At the rev-vdW-DF2 level, the dissociation of adsorbed CH₃NH into adsorbed CH₃ and NH on the Si-terminated NbSi₂(101̄2) surface (remark: not checked against measurements; the surface itself rearranges) shows a surface reaction energy ΔE, each adsorbate in its own cell of -0.69 eV.

At the rev-vdW-DF2 level, Ir2P (space group Fm-3m) (remark: not checked against measurements) shows a ΔE_f (from solid Ir and black phosphorus) of -0.35 eV/atom.

According to r²SCAN+rVV10, lone Ir atom on a substrate-free pristine InSe single layer (at the first-order saddle point of the penetration path) has an atom–sheet distance, measured from the sheet's mid-plane of 1.67 Å, a Bader effective charge of Ir, positive for electron loss of -0.46 e, an atomic moment of iridium by Hirshfeld analysis of 0.46 Bohr magnetons, a net spin moment of 1 Bohr magnetons, a nearest-neighbour Ir–Se distance of 2.42 Å and a nearest-neighbour Ir–In distance of 2.52 Å.

According to PBEsol on HSE06 geometries, a Ge–vacancy defect pair (GeSi–VSi) in beta-Si₃N₄ (space group No. 176) (charge -1, spin 1/2, about C1 symmetry, nucleus: N with 2 Si at 1.63 Å, 3.17 Å from the atom with the most spin) has an isotropic part of the nitrogen-14 hyperfine tensor of 14.2 MHz, an axial part b of the ¹⁴N hyperfine interaction (A∥ = a_iso + 2b) of 4.10 MHz, a C_Q(¹⁴N) of 0.67 MHz and a ∫(ρ↑ − ρ↓) dV over the atom's Voronoi cell of 0.092 electrons.

According to HSE06-D3(BJ)//r²SCAN+rVV10, the reaction O-H* + MoCl5 → O-MoCl4* + HCl at a full inhibitor layer of trimethoxy(propyl)silane (bound by Si(nPr)(OMe)3 + H* → SiC5H13O2* + CH4O; 2.8 per nm²) on amorphous SiO₂ with 4.1 OH/nm² (surface cell area 1.45 nm²) (remark: not checked against measurements; a higher saddle may lie on the way; one patch of a glass that a learned potential made; the slab has a lower form) has an energy of the transition state with respect to the separated reactants of 2.54 eV, an activation barrier from the adsorbed state of 3.16 eV and a ΔE_TS = E_TS(with inhibitor) − E_TS(without inhibitor), best site on each surface of 3.05 eV.

At the rev-vdW-DF2//r²SCAN+rVV10 level, the reaction O-H* + Ru(EtCp)(dmpd) → O-Ru(EtCp)* + Hdmpd (first ligand exchange; dmpd = 2,4-dimethylpentadienyl) on hydroxylated m-HfO₂(1̄11) (2.3 terminal OH nm⁻², 2.3 bridging OH nm⁻²) (1.31 nm² supercell) (remark: not checked against measurements) shows an adsorption energy before reaction (negative if bound) of -0.87 eV, an energy change on going from the separated reactants to the separated products of 1.25 eV, a reaction energy at the most stable site found, from separated reactants to separated products of 0.32 eV, a product-complex energy relative to the separated reactants (products adsorbed, not yet desorbed) of -0.33 eV and a product desorption energy of 1.58 eV.

According to rev-vdW-DF2, adsorbed Al(N(CH₃)₂)Br₂ on the mixed Al–Sc-terminated (111) facet of Al₃Sc (remark: this method missed its lab check on binding energies) has a harmonic free energy of adsorption at 10 Pa and 200 °C of -0.62 eV, a harmonic free energy of adsorption at 10 Pa and 300 °C of -0.33 eV and a harmonic free energy of adsorption at 10 Pa and 400 °C of -0.05 eV.

According to HSE06-D3(BJ)//r²SCAN+rVV10, the reaction LaBr* + 2 F* → La vacancy + LaF2Br(g) at a top La atom (originally bonded to 9 F) on LaF₃(0001) (1.33 nm² supercell) (remark: not checked against measurements) has an etch product desorption energy of 6.14 eV.

At the DD-RSH-CAM level, O at the As position (OAs) in cubic InAs (space group No. 216) (remark: this method missed its lab check) shows a most positive stable charge of 1 e and a lowest charge state that is stable of 0.00 e.

According to r²SCAN+rVV10, ZnO in the flat-layer P6_3/mmc-type hexagonal structure (planarity imposed), 50% of cation sites occupied by Ca (fully relaxed, single Zn₂₄Ca₂₄O₄₈ SQS) has an effective coordination number of zinc of 4.0, a mean interatomic distance from Zn to its bonded neighbors of 2.035 Å, an effective coordination number of calcium of 4.8, a mean interatomic distance from Ca to its bonded neighbors of 2.265 Å, an effective coordination number of oxygen of 4.1 and a mean interatomic distance from O to its bonded neighbors of 2.134 Å.

At the r²SCAN-D4//ωB97X-D3(BJ) level, H⁺ fragment ion production via e⁻ + InH(NH₃) → In(NH₃) + H⁺ + 2e⁻ in the gas phase (remark: not checked against measurements) shows an E_th (thermochemical, 0 K) of 16.12 eV.

According to scalar-relativistic PBE0, the isolated neutral Cs–Ta diatomic system (lowest state identified, atoms colliding head-on, vs. initial relative kinetic energy) (remark: not checked against measurements) has a minimum internuclear distance at a collision energy of 300 eV of 1.013 Å, a minimum internuclear distance at a collision energy of 1000 eV of 0.753 Å and a minimum internuclear distance at a collision energy of 3000 eV of 0.555 Å.

According to LDA, wurtzite AlN with Mg on 4.17% of the cation sites and O on 4.17% of the anion sites (stress-free, one quasi-random Al46Mg2N46O2 cell, uniform polarization reversal through the layered hexagonal structure) (remark: not checked against measurements) has an activation barrier for ferroelectric switching of 169.8 meV per formula unit and a total energy change on polarization reversal with the dopant configuration frozen of -0.1 meV per formula unit.

According to LAK on r²SCAN geometries, a Zn atom (bonded to 4 O; 2.73 Å from the defect) at an O vacancy holding one H (charge -1; as H on metal; the missing O was bonded to 2 In and 1 Zn; nearest metals In at 1.8 Å, In at 1.8 Å, Zn at 2.0 Å, Ga at 3.0 Å and Ga at 3.4 Å) in a-InGaZnO₄ obtained at a quenching rate of 3 K ps⁻¹ (remark: such values missed their lab check; a learned potential made the glass; metals trap two of the electrons, and in HSE06 such forms are almost never as stable as charge +1) has a ⁶⁷Zn quadrupolar coupling constant C_Q of 35.2 MHz.

According to LDA on r²SCAN+rVV10 geometries, a free-standing (001) film of 3 cation layers cut from monoclinic (P21/c) Hf0.5Zr0.5O2 (Hf and Zr in alternate planes, bare) (remark: not checked against measurements) has a relative energy of the parent bulk polymorph, referenced to bulk monoclinic P21/c of 0.3 meV per cation.

According to r2SCAN, beta-Ga2O3 (space group C2/m) (threefold (two octahedral Ga neighbors) O site) has a minimum principal value of the onsite force-constant tensor Φ_ii of the oxygen atom of 6.2 eV/Å², an on-site force constant of O along the intermediate principal axis of 15.0 eV/Å² and a maximum principal value of the onsite force-constant tensor Φ_ii of the oxygen atom of 27.0 eV/Å².

At the r²SCAN+rVV10 level, P42/nmc-phase HfO₂ whose cation sites are 3.12% Ca and whose O sites are 1.56% vacant, the vacancies compensating the dopant (epitaxially strained to the (001) plane of the polar phase at 0% biaxial strain, in its own lowest-energy orientation, single Hf₃₁CaO₆₃ SQS) (remark: not checked against measurements) shows a smallest pseudocubic lattice constant of 5.021 Å, an intermediate pseudocubic lattice constant of 5.061 Å and a longest pseudocubic lattice constant of 5.235 Å.

At the optB88-vdW//rev-vdW-DF2 level, *CHCHO → *C₂H₂ + *O over Mo(110) (remark: not checked against measurements) shows a surface reaction energy ΔE, each adsorbate in its own cell of -2.32 eV.

According to a collision-limit estimate on ωB97M(2)//PBE0-D3(BJ) with Lindemann falloff, the gas-phase reaction Al(C2H5)2Br → Al(C2H5)(CH2)Br + CH3 (remark: not checked against measurements) has a log10 of the upper limit to the rate constant in s⁻¹ at 300 °C in 100 Pa of N₂ of -12.7.

At the r²SCAN+rVV10//rev-vdW-DF2 level, the reaction CH2OH* → CH2* + OH* on Si-terminated Mo3Si(110) (remark: not checked against measurements) shows a surface reaction energy ΔE, each adsorbate in its own cell of -0.77 eV.

According to r²SCAN with HSE06 band edges, Li at the C position (LiC) in 4H-SiC (site 2a, first coordination shell 4 × Si, average site–Si distance 1.89 Å) (remark: the host's gap may be too narrow) has a (+1/+2) thermodynamic transition level above the valence band edge of 1.61 eV and a (+1/+2) thermodynamic transition level below the conduction band edge of 1.53 eV.

At the r²SCAN-D4//ωB97X-D3(BJ) level, gaseous RhCl2I shows a ΔE_ST (singlet minus triplet) of 29.1 kJ/mol.

At the transition-state theory on ωB97M-V//PBE0-D3(BJ) level, the gas-phase reaction Al(vinyl)Cl2 → AlHCl2 + C2H2 (remark: not checked against measurements) shows a log10(k∞/s⁻¹) at 200 °C of -10.2, a log10(k∞/s⁻¹) at 300 °C of -6.1 and a log10(k∞/s⁻¹) at 400 °C of -3.2.

At the HSE06 level, a near-interface O vacancy with 2 N substituted for 2 O beside it, for amorphous SiO₂ on amorphous InGaZnO₄ (distance from interface 2 into the amorphous InGaZnO₄: 1.2 Å) (remark: one site in one model) shows a total spin moment in charge state +1 of 1 Bohr magnetons and a maximum Hirshfeld spin moment on a single atom (N), charge state +1 of 0.83 Bohr magnetons.